We ran WC on Zr3HfO8 (space group P-4m2) and found that its V/N is 11.0 Å³ per atom.